Calculated properties

- PdPt₂Ti₂(100) surface [P4/mbm], slab thickness = 14.6 Å: HISS+SOC (remark: doubtful: it includes the strain energy of another functional's geometry) specific surface energy 2.46 J/m^2
- Ba₂OP₂Sr₂(100) surface [I4/mmm], slab thickness = 9.6 Å: LDA specific surface energy 0.74 J/m^2
- Al₂In₂N₃P(11-20) surface [P3m1], slab thickness = 5.1 Å: r2SCAN+SOC (remark: doubtful: it includes the strain energy of another functional's geometry) specific surface energy 0.79 J/m^2
- CrMo(311) surface [Fd-3m], slab thickness = 3.6 Å: PBEsol (remark: doubtful) specific surface energy 3.32 J/m^2
- Au₄InSb₂Sn(100) surface [I4/mmm], slab thickness = 5.6 Å: MACE-MPA-0 (machine-learned potential) specific surface energy 0.35 J/m^2
- BiGa₂Sn₂(100) surface [P4/mbm], slab thickness = 8.5 Å: r2SCAN specific surface energy 0.33 J/m^2
- Ca₃Ge₄Zn₂(010) surface [C2/m], slab thickness = 4.2 Å: PBEsol specific surface energy 0.98 J/m^2
- Al₂GeMn(001) surface [Cmcm], slab thickness = 3.9 Å: HSE12 (remark: doubtful: it includes the strain energy of another functional's geometry) specific surface energy 1.36 J/m^2
- K2PdS2 [Cmc21], (010) surface, 5.7 Å film: PET-MAD-S 1.6 (machine-learned potential) specific surface energy 0.42 J/m^2
- NbSnZr(001) surface [I4/mmm], slab thickness = 15.4 Å: PBEsol specific surface energy 1.40 J/m^2
- Cu₃O₅Sr₂(100) surface [Cmmm], slab thickness = 7.8 Å: PBEsol specific surface energy 0.95 J/m^2
- Ba₃Ge₂In₄(010) surface [C2/m], slab thickness = 9.5 Å: HSE06 (remark: doubtful: it includes the strain energy of another functional's geometry) specific surface energy 0.66 J/m^2
- Mo₂Ta₂W₃(0001) surface [R-3m], slab thickness = 12.9 Å: MS1 (remark: doubtful: it includes the strain energy of another functional's geometry) specific surface energy 4.11 J/m^2
- Mg₂Rh(110) surface [I4/mmm], slab thickness = 6.7 Å: SevenNet-l3i5 (machine-learned potential) specific surface energy 0.86 J/m^2
- P₂ScZr(110) surface [P4/mmm], slab thickness = 10.5 Å: PET-OMAD-S (machine-learned potential) specific surface energy 0.87 J/m^2
- Ge₂Pd₂Y(100) surface [I4/mmm], slab thickness = 8.4 Å: rev-vdW-DF2 (remark: doubtful: it includes the strain energy of another functional's geometry) specific surface energy 1.47 J/m^2
- CoFeSi(10-10) surface [P-62m], slab thickness = 15.2 Å: PET-OMat-S (machine-learned potential) specific surface energy 2.39 J/m^2
- Cd₂Se₃TeZn₂(11-20) surface [R3m], slab thickness = 4.2 Å: SevenNet-0 (machine-learned potential) specific surface energy 0.19 J/m^2
- F₆FeLa(001) surface [Fm-3m], slab thickness = 4.3 Å: PBEsol+U+SOC (remark: doubtful: it includes the strain energy of another functional's geometry) specific surface energy 0.59 J/m^2
- Cd₂HgTe₃(010) surface [Imm2], slab thickness = 6.9 Å: SevenNet-l3i5 (machine-learned potential) specific surface energy 0.18 J/m^2
- IrMn₃(111) surface [Pm-3m], slab thickness = 4.1 Å: rev-vdW-DF2 (remark: doubtful: it includes the strain energy of another functional's geometry) specific surface energy 2.61 J/m^2
- Pt₅Ti₄Zn(110) surface [P4/mmm], slab thickness = 7.9 Å: SevenNet-l3i5 (machine-learned potential) specific surface energy 1.29 J/m^2
- Au₂Ca₂Zn(100) surface [P4/mbm], slab thickness = 3.7 Å: MS0 (remark: doubtful: it includes the strain energy of another functional's geometry) specific surface energy 0.81 J/m^2
- Ru2IrSi3 [P4/mmm], (110) surface, 8.3 Å film: HSEsol (remark: doubtful: it includes the strain energy of another functional's geometry) specific surface energy 1.25 J/m^2
- GaAl3As3Sb [P3m1], (11-20) surface, 10.2 Å film: LDA (remark: doubtful: it includes the strain energy of another functional's geometry) specific surface energy 0.71 J/m^2
- Po₃Ra(100) surface [P4/mbm], slab thickness = 4.1 Å: PBEsol specific surface energy 0.36 J/m^2
- Cu₂Hf₃Rh(101) surface [P4/mmm], slab thickness = 9.2 Å: mBEEF (remark: doubtful: it includes the strain energy of another functional's geometry) specific surface energy 1.90 J/m^2
- thortveitite-type calcium pyroarsenate(110) surface [C2/m], slab thickness = 16.6 Å: r2SCAN-L (remark: doubtful: it includes the strain energy of another functional's geometry) specific surface energy 0.58 J/m^2
- C₂Ga₂Nb₃V(11-20) surface [P3m1], slab thickness = 4.6 Å: HSE06 (remark: doubtful: it includes the strain energy of another functional's geometry) specific surface energy 2.49 J/m^2
- La₂PtSi₂(010) surface [C2/m], slab thickness = 4.3 Å: PBEsol specific surface energy 1.30 J/m^2
- MoN₃Y(110) surface [P2₁/m], slab thickness = 11.9 Å: r2SCAN specific surface energy 0.96 J/m^2
- CoGdSi₃(100) surface [I4mm], slab thickness = 6.0 Å: PBEsol specific surface energy 1.55 J/m^2